DFT results

compound; space group; case; measured; theory; remark; result
BaSrGe2; Pmc21, #26; -; -; PET-MAD-S 1.6 (machine-learned potential); -; formation energy per atom -0.71 eV per atom
trinickel boride; P1, #1; -; -; GGA-PBEsol; -; near-Fermi-level density of states (DOS, window half-width ≈ 0.4 eV) 0.863 states/eV per atom
NbCoAl; Amm2, #38; neutral cobalt on the aluminum site (Co_{Al}) (next to 4 Al, 2 Co and 6 Nb), supercell size: 36 atoms; -; GGA-PBEsol; -; near-Fermi-level density of states (DOS, window half-width ≈ 0.4 eV) 1.076 states/eV per atom
Hf3Ti2Se10; P-3m1, #164; -; -; r²SCAN+D3(BJ); -; "cell length a 3.677 Å; c-axis length 30.62 Å"
Ga7AlN5P3; P3m1, #156; -; -; vdW-DF2; -; near-Fermi-level density of states (DOS, window half-width ≈ 0.4 eV) 0.050 states/eV per atom
Sr2IrZn; R3m; -; -; HSE06; -; "near-Fermi-level density of states (DOS, window half-width ≈ 0.2 eV) 0.611 states/eV per atom; mean carrier speed at the Fermi energy 5.053 10⁵ m/s"
Sc3O; R-3c, #167; (10-10) facet, 8.1 Å thick film; -; SG4; doubtful: it includes the strain energy of another functional's geometry; surface energy 1.38 J/m2
RbNaSe; P4/nmm, #129; (1 0 0) facet, 12.0 Å thick film; -; PBEsol+D3(BJ); -; calculated minimum direct band gap 1.710 eV
Mg2IrAl3; P63/mmc, #194; -; -; OFR2; -; near-Fermi-level density of states (DOS, window half-width ≈ 0.4 eV) 0.394 states/eV per atom
YSc4Hf; Amm2, #38; titanium-for-yttrium substitution (Ti_{Y}), 1/6 substitution; -; GGA-PBEsol; -; near-Fermi-level density of states (DOS, window half-width ≈ 0.4 eV) 1.492 states/eV per atom
RhAuIn4; P4/mmm, #123; (1 0 1) facet, 14.8 Å thick film; -; GGA-PBEsol; -; calculated E_gap 0.00 eV
Ca5Zn2Sb; Fmmm, #69; neutral missing zinc atom (V_{Zn}) (site 1 of 2), supercell size: 32 atoms; -; HSE06; -; near-Fermi-level density of states (DOS, window half-width ≈ 0.4 eV) 0.685 states/eV per atom
Hf3C2Sb; P63/mmc, #194; neutral hafnium self-interstitial (Hf_{i}), 36-atom cell, μ_i = μ_i(pure element); -; r²SCAN; doubtful: the cell, or its vacuum, may be too small for this result; E_form 4.85 eV
vanadium; Im-3m, #229; titanium substitutional (Ti_{V}), 1/32 substitution; -; r²SCAN+D3(BJ)-ATM+SOC; -; near-Fermi-level density of states (DOS, window half-width ≈ 0.4 eV) 1.575 states/eV per atom
gamma-InSe; R3m; -; a = 4.002, c = 24.961 Å (γ, single crystal); r²SCAN+D3(BJ); -; "cell length a 4.021 Å; c-axis length 25.42 Å"
Sr2Ru2As2N; C2/m, #12; antimony-for-arsenic substitution (Sb_{As}), 1/8 substitution; -; r²SCAN; -; ΔE_sub 0.69 eV
Ti2NbAl9; C2/m; Sn substituting for Al (site 2 of 5), 1 in 27; -; LDA; -; near-Fermi-level density of states (DOS, window half-width ≈ 0.4 eV) 0.344 states/eV per atom
Ni2CuAl5; R3m, #160; -; -; r²SCAN; -; "cell length a 2.773 Å; c-axis length 48.99 Å; mass per unit volume 4.823 g cm⁻³; average nearest-neighbor distance ⟨d_NN⟩ 2.498 Å; shortest interatomic contact 2.407 Å"
ZnGeO3; Pnma; Fe substituting for Zn, 1 in 8; -; r²SCAN+rVV10; -; "total spin moment m_s of the cell 4.074 μB; largest local spin magnetic moment μ_spin 3.558 μB"
Na2BeGeSe4; I-4; -; -; SCAN+rVV10; -; "calculated maximum gap around the Fermi energy 2.324 eV; calculated HOMO-LUMO gap 2.324 eV"
Cu7BiO12; Im-3, #204; neutral bismuth on the copper site (Bi_{Cu}) (4-fold site), supercell size: 40 atoms; -; r²SCAN+SOC; -; near-Fermi-level density of states (DOS, window half-width ≈ 0.4 eV) 0.350 states/eV per atom
Co3Ag2Al; C2/m, #12; (1 0 0) facet, 12.2 Å thick film; -; SOGGA; doubtful: it includes the strain energy of another functional's geometry; surface energy 2.02 J/m2
NpIrSn; P-62m, #189; (10-10) facet, 19.0 Å thick film; -; LDA; doubtful: it includes the strain energy of another functional's geometry; surface energy 1.64 J/m2
Ga3Al2N3P2; R3m, #160; (11-20) facet, 5.1 Å thick film; -; PET-MAD-S 1.6 (machine-learned potential); -; surface energy 0.95 J/m2